Calculated properties

A neutral H interstitial in tetragonal GaB<sub>4</sub>P<sub>4</sub>Sb [No. 82] (30-atom cell) was studied in r2SCAN, where its maximum change in position of a host atom equals 0.462 Å.

Within TM, the (100) surface of Cs2SnCl2At2 [I4/mmm] (13.9 Å film) is found to have an E<sub>vac</sub> − E<sub>VBM</sub> of 4.65 eV.

Within r2SCAN, the (100) surface of monoclinic Nb<sub>3</sub>Al<sub>8</sub> [No. 12] (4.6 Å film) is found to have a calculated electronic band gap of 0.00 eV.

Within r2SCAN, TaNi6Zn [P4/mmm] is found to have a cell parameter a of 3.609 Å and a length of lattice vector c of 7.038 Å.

Within LDA, a neutral vacant Ag site (site 1 of 2) in tetragonal MgAg<sub>6</sub>Al [No. 123] (32-atom cell, from the pure elements) (remark: doubtful: it includes the strain energy of another functional's geometry) is found to have a defect formation energy of 1.11 eV.

Zn substituting for Al (site 2 of 5) in In3Al5PAs7 [Cm] (1 in 15) was studied in PBEsol, where its substitutional energy equals 0.99 eV.

Within rMS-RPBEl, the (010) surface of orthorhombic TlCdSb [No. 62] (9.9 Å film) (remark: doubtful: it includes the strain energy of another functional's geometry) is found to have a surface energy per unit area of 0.23 J m-2.

Within r2SCAN, trigonal Y<sub>3</sub>AuAl<sub>3</sub>Ge<sub>2</sub> [No. 157] is found to have a cell parameter a of 7.043 Å and a length of lattice vector c of 4.249 Å.